{"formula": "rutile VO₂", "sg": "P4₂/mnm, no. 136", "case": "S_O, 1 of 16 replaced", "xc": "HSE06", "substitutional energy [eV]": 1.9}
{"formula": "Ba2HfNbO6", "sg": "I4/mmm", "case": "P substituting for O, 1 in 18", "xc": "SevenNet-0 (machine-learned potential)", "substitutional energy [eV]": 5.7}
{"formula": "AuAg₂SiSe₄", "sg": "I4̄2m, no. 121", "case": "Al_Si, 1 of 4 replaced", "xc": "BLYP", "remark": "doubtful: it includes the strain energy of another functional's geometry", "substitutional energy [eV]": -1.3}
{"formula": "monoclinic LaTaO₄", "sg": "P2₁/c, no. 14", "case": "C_O (site 4 of 4), 1 of 16 replaced", "xc": "PBEsol", "substitutional energy [eV]": 8.7}
{"formula": "Na₂ZnSn₂S₆", "sg": "Fdd2, no. 43", "case": "Sb_Sn, 1 of 8 replaced", "xc": "PET-OMat-S (machine-learned potential)", "remark": "doubtful: the cell, or its vacuum, may be too small for this result", "substitutional energy [eV]": 1.2}
{"formula": "InGa₄Te₇", "sg": "Pmn2₁, no. 31", "case": "Si_Ga (site 2 of 2), 1 of 8 replaced", "xc": "LDA", "substitutional energy [eV]": 0.5}
{"formula": "Cu3Au-type MnNi₃", "case": "In_Mn, 1 of 8 replaced", "xc": "PET-OMat-S (machine-learned potential)", "substitutional energy [eV]": 0.5}
{"formula": "TaMnPt₂", "sg": "P4/mmm, no. 123", "case": "Nb_Ta, 1 of 8 replaced", "xc": "r2SCAN+rVV10", "substitutional energy [eV]": 0.0}
{"formula": "Mg4La2RhAg", "sg": "Amm2", "case": "Ca substituting for La (13-fold site), 1 in 8", "xc": "r2SCAN", "substitutional energy [eV]": 0.2}
{"formula": "FeSi₂", "sg": "P4/mmm, no. 123", "case": "Pt_Si, 1 of 16 replaced", "xc": "PBEsol", "substitutional energy [eV]": 0.3}
{"formula": "Mn5Si3-type Zr₅Si₃", "sg": "P6₃/mcm, no. 193", "case": "Cu_Si, 1 of 12 replaced", "xc": "OFR2", "remark": "doubtful: it includes the strain energy of another functional's geometry", "substitutional energy [eV]": 2.2}
{"formula": "La2Fe2Al2C", "sg": "C2/m", "case": "K substituting for La, 1 in 8", "xc": "PBEsol", "substitutional energy [eV]": 3.0}
{"formula": "AuCu₂GaTe₄", "sg": "I4̄2m, no. 121", "case": "Si_Ga, 1 of 4 replaced", "xc": "r2SCAN+SOC", "remark": "doubtful: it includes the strain energy of another functional's geometry", "substitutional energy [eV]": 0.7}
{"formula": "Ti₂Ag", "sg": "I4/mmm, no. 139", "case": "Ca_Ti, 1 of 18 replaced", "xc": "PET-OMAD-S (machine-learned potential)", "substitutional energy [eV]": 1.6}
{"formula": "Bi3SbSe3", "sg": "P21/m", "case": "Ge substituting for Bi (next to 1 Sb and 5 Se), 1 in 12", "xc": "PBEsol", "substitutional energy [eV]": 0.8}
{"formula": "Co5Al4Ge", "sg": "P4/mmm", "case": "Au substituting for Co (site 2 of 3), 1 in 20", "xc": "r2SCAN", "remark": "doubtful: it includes the strain energy of another functional's geometry", "substitutional energy [eV]": 0.8}
{"formula": "stannite Cu₂ZnSiTe₄", "sg": "I4̄2m, no. 121", "case": "Rh_Cu, 1 of 10 replaced", "xc": "vdW-DF", "remark": "doubtful: it includes the strain energy of another functional's geometry", "substitutional energy [eV]": 1.2}
{"formula": "RbMo3S3", "sg": "P63/m", "case": "K substituting for Rb, 1 in 4", "xc": "AM05", "remark": "doubtful: it includes the strain energy of another functional's geometry", "substitutional energy [eV]": 0.1}
{"formula": "Y3RhPd2Sn3", "sg": "P31m", "case": "Cd substituting for Sn, 1 in 9", "xc": "PET-MAD-S 1.6 (machine-learned potential)", "substitutional energy [eV]": 0.9}
{"formula": "SrMg₆Sn₂", "sg": "P4/mmm, no. 123", "case": "Bi_Sn, 1 of 8 replaced", "xc": "SevenNet-0 (machine-learned potential)", "substitutional energy [eV]": -0.1}
{"formula": "pyrochlore Y₂V₂O₇", "case": "Pd_V, 1 of 8 replaced", "xc": "HSE06", "remark": "doubtful: it includes the strain energy of another functional's geometry", "substitutional energy [eV]": 6.6}
{"formula": "PbSnS₂", "sg": "R3m, no. 160", "case": "N_S (6-fold site), 1 of 14 replaced", "xc": "rVV10", "substitutional energy [eV]": 3.2}
{"formula": "MgTi", "sg": "P4/nmm, no. 129", "case": "Sn_Mg, 1 of 18 replaced", "xc": "PBEsol", "substitutional energy [eV]": -0.8}
{"formula": "Mg₃ZnAl₃", "sg": "P6₃/m, no. 176", "case": "Ga_Al, 1 of 12 replaced", "xc": "r2SCAN+SOC", "remark": "doubtful: it includes the strain energy of another functional's geometry", "substitutional energy [eV]": -0.1}